{"formula": "BaSi", "sg": "Cmcm", "case": "(010) surface", "xc": "DFT-PBE", "vacuum work function [eV]": 1.7}
{"formula": "(1 1 0) cubic PtY surface", "sg": "#221", "xc": "r2SCAN+rVV10", "vacuum work function [eV]": 3.3}
{"formula": "TiTc", "sg": "Pm-3m", "case": "(110) surface", "xc": "DFT-PBE", "vacuum work function [eV]": 4.5}
{"formula": "Ba2NiCu2N2", "sg": "Cmce", "case": "(010) surface, no spin", "xc": "DFT-r2SCAN", "vacuum work function [eV]": 2.0}
{"formula": "(1 1 0) tetragonal Pb2Rh surface", "sg": "#140", "xc": "r2SCAN+rVV10", "vacuum work function [eV]": 4.1}
{"formula": "SrPtP", "sg": "P21/c", "case": "(10-1) surface", "xc": "DFT-r2SCAN", "vacuum work function [eV]": 3.1}
{"formula": "(0 0 1) tetragonal Ta3Sr2Li2O10 surface", "sg": "#139", "xc": "DFT-r2SCAN", "vacuum work function [eV]": 1.8}
{"formula": "(1 0 3) tetragonal Mg2BaSi2 surface", "sg": "#139", "xc": "DFT-r2SCAN", "vacuum work function [eV]": 3.3}